When intermetallic CrPd$_{9}$Ag$_{2}$ [P4/mmm] is calculated with r2SCAN (remark: not the ground state), the DOS near E$_{F}$ (about ±0.4 eV) is 1.016 states/eV per atom, the spin polarization P close to the Fermi level is 26.16 % and the maximum spin magnetic moment on a single atom is 3.260 Bohr magnetons.